## Al1 Pd1 Ti1 (space group P63/mmc)
r²SCAN results
density of states N(E) averaged over approximately EF ± 0.2 eV: 0.707 states/eV per atom

## Cu1 Pt1 Zr4 (space group P4/mmm)
MACE-MPA-0 (machine-learned potential) results
frequency of the lowest Γ-point optical mode (negative values denote imaginary frequencies): 80.32 cm⁻¹

## HfAgGe2 (space group P4/nmm), (100) surface, 5.8 Å film
r2SCAN+SOC results
remark: doubtful: it includes the strain energy of another functional's geometry
E_surf: 1.6 J m⁻²

## Bi1 Zr1 (space group P4/nmm), neutral C in an interstitial position, 32-atom cell, Zr-rich
AM05 results
remark: doubtful: it includes the strain energy of another functional's geometry
defect formation enthalpy ΔHf: 1.0 eV